Simulation summary

Ga2NbV2 (C2/m) / r²SCAN / density of states within about 0.2 eV of the Fermi level: 0.518 states/eV per atom
Au3Pd4(001) (Immm), 9.9 Å film / HSE06 / density of states within about 0.2 eV of the Fermi level: 0.452 states/eV per atom
CoGaY(10-10) (P-62m), 17.9 Å film / HSE12s / density of states within about 0.2 eV of the Fermi level: 0.533 states/eV per atom
Ag7Cu(110) (P4/mmm), 6.1 Å film / HSE06 (remark: doubtful) / density of states within about 0.2 eV of the Fermi level: 0.282 states/eV per atom
CuMoNi2 (P4/mmm) / LDA / density of states within about 0.2 eV of the Fermi level: 0.734 states/eV per atom / mean Fermi velocity: 3.697 10⁵ m/s
K2NiF4-type CoF4K2(001), 6.5 Å film / MS-B86bl / density of states within about 0.2 eV of the Fermi level: 0.577 states/eV per atom / spin polarisation near the Fermi level: -100 % / largest spin moment on one atom: 2.730 μB
Hf3Zr2CN4 (I4/mmm), (110) surface, 6.8 Å film / HSE12s (remark: doubtful) / density of states within about 0.2 eV of the Fermi level: 0.199 states/eV per atom
Ba2Mg3Pt2(110) (C2/m), 4.0 Å film / BEEF-vdW / density of states within about 0.2 eV of the Fermi level: 0.637 states/eV per atom
Co2Ir2Ru, thin (0001)-oriented layer, about 10 Å thick (on the ordered crystal's own axes), with Rh for the outermost Ir / BEEF-vdW / density of states within about 0.2 eV of the Fermi level: 1.425 states/eV per atom / spin polarisation near the Fermi level: -31.43 % / largest spin moment on one atom: 1.741 μB
AuLa2Si2Zn(11-20) (P-6m2), 4.3 Å film / r2SCAN+SOC / density of states within about 0.2 eV of the Fermi level: 0.846 states/eV per atom
Rh4Sc(110) (I4/m), 8.6 Å film / SCAN+rVV10 / density of states within about 0.2 eV of the Fermi level: 1.411 states/eV per atom
AlH6Nd (R-3m) / optB86b-vdW+U / density of states within about 0.2 eV of the Fermi level: 0.730 states/eV per atom / spin polarisation near the Fermi level: 91.89 % / largest spin moment on one atom: 2.868 μB
Au4Cu(100) (I4/m), 6.4 Å film / HSE06 (remark: doubtful) / density of states within about 0.2 eV of the Fermi level: 0.262 states/eV per atom
Rh3TaTi2(110) (P4/mmm), 6.2 Å film / GGA-PBEsol / density of states within about 0.2 eV of the Fermi level: 0.818 states/eV per atom
Hf4NiSn(101) (P4/mcc), 6.3 Å film / r²SCAN / density of states within about 0.2 eV of the Fermi level: 0.950 states/eV per atom
Zr2Sn (I4/mcm) / GGA-PBEsol / density of states within about 0.2 eV of the Fermi level: 0.515 states/eV per atom / shear modulus (Hill average): 71.22 GPa / Young's modulus (Hill average): 176.3 GPa / elastic constant C11: 180.2 GPa / elastic constant C12: 74.75 GPa / elastic constant C13: 68.74 GPa
Mo4V(100) (C2/m), 12.6 Å film / MS-PBEl / density of states within about 0.2 eV of the Fermi level: 0.685 states/eV per atom
AlNd2Ni2 (Immm) / BEEF-vdW / density of states within about 0.2 eV of the Fermi level: 1.793 states/eV per atom / spin polarisation near the Fermi level: 59.33 % / largest spin moment on one atom: 3.168 μB
Ti2W3, (0001) film, about 9 Å thick ({111} on the underlying cubic axes), with Ta for the outermost Ti / r²SCAN / density of states within about 0.2 eV of the Fermi level: 0.715 states/eV per atom
Pt5Ag (Cmmm), (010) surface, 11.8 Å film / vdW-DF-C09 / density of states within about 0.2 eV of the Fermi level: 1.246 states/eV per atom
Hf4ZrC2N3 (I4mm), (110) surface, 9.1 Å film / HISS / density of states within about 0.2 eV of the Fermi level: 0.155 states/eV per atom
PtSi2V2(100) (P4/mbm), 12.4 Å film / HSE06 / density of states within about 0.2 eV of the Fermi level: 0.267 states/eV per atom / spin polarisation near the Fermi level: -5.42 % / largest spin moment on one atom: 2.283 μB
Mn2Fe (C2/c), (001) surface, 7.8 Å film / r²SCAN / density of states within about 0.2 eV of the Fermi level: 1.017 states/eV per atom
FeGeRh2, thin (100)-oriented layer, about 8 Å thick (on the ordered crystal's own axes), with Ru for the outermost Fe / HSE12 / density of states within about 0.2 eV of the Fermi level: 0.367 states/eV per atom / spin polarisation near the Fermi level: -1.20 % / largest spin moment on one atom: 3.661 μB